At the DFT (r2SCAN) level, MgPt3Zn2 [No. 123] shows a number of electrons in occupied 5d states per Pt atom of 9.3, a mean energy of the filled platinum 5d states measured from the Fermi level of -3.33 eV, a number of electrons in occupied 3d states per Zn atom of 10 and a mean energy of the filled zinc 3d states measured from the Fermi level of -7.38 eV.

According to hybrid DFT (HSE06), Mn(PO4)(OH) [P-1] has a calculated band gap of 2.64 eV.

According to DFT (r2SCAN), Hf3WFe8 [No. 160] has a μ0M of 1.13 T and a Fermi-level spin polarization of 6 %.

At the DFT (r2SCAN) level, SrLaPt2Ge4 [No. 38] shows a number of electrons in occupied 4s states per Ge atom of 1.5, a mean energy of the filled germanium 4s states measured from the Fermi level of -8.82 eV, a number of electrons in occupied 4p states per Ge atom of 2.9 and a mean energy of the filled germanium 4p states measured from the Fermi level of -3.26 eV.

According to r2SCAN+rVV10, C14H18N4O4 [No. 14] has a number of electrons in occupied 2p states per C atom of 2.7, a centroid of the occupied C 2p PDOS (E_VBM = 0) of -4.72 eV, a number of electrons in occupied 1s states per H atom of 0.6, a centroid of the occupied H 1s PDOS (E_VBM = 0) of -5.84 eV, a number of electrons in occupied 2p states per O atom of 4.8 and a centroid of the occupied O 2p PDOS (E_VBM = 0) of -2.24 eV.

At the r2SCAN+U level, Mn2FeTa6O18 [C2/m] shows an energy above hull (E_hull) of 6 meV/atom, a crystallographic density Dx of 8.05 g cm⁻³ and a heat of formation with spin-orbit effects included of -2.947 eV per atom.

At the DFT (r2SCAN) level, Mg3Rh4In [R-3m] shows a shortest Mg–Rh distance of 2.66 Å and a shortest Rh–In distance of 2.71 Å.

According to r2SCAN+rVV10, Y6IrCl10 [No. 2] has an avg. Bader vol. (Y) of 15.6 Å^3, an avg. Bader vol. (Ir) of 36.8 Å^3 and an avg. Bader vol. (Cl) of 32.9 Å^3.